Computed values

With r2SCAN+rVV10, we obtain for the reaction Ge-Se + NH3 → Ge-NH2 + H-Se of one molecule with one Ge-Se bond in GeSe2 (amorphous) (in the product structure for one 2.37 Å bond of the attacked GeSe4 unit, selected for low transition-state energy, the leaving Se bridging 2 Ge at an angle of 101°) (remark: a learned potential made the glass) a distance from the attacked Ge to the leaving Se of 3.92 Å, a distance from the attacked Ge to the molecule's N of 1.82 Å, a distance from the molecule's N to the transferred H of 4.46 Å and a distance from the leaving Se to the transferred H of 1.48 Å.